DFT results

Ir3Pt2P2 [C2/m] by r2SCAN+rVV10 → magnetic moment 0.00 μB per atom
Co2Ti3N3 [I4/mmm] by DFT (r2SCAN) → magnetic moment 0.42 μB per atom
AlTiSe3 [P212121] by r2SCAN+U+rVV10 (remark: the magnetic order is undecided) → magnetic moment 0.00 μB per atom
Cu3BeO4 [P42/mmc] by PBE0 → magnetic moment 0.00 μB per atom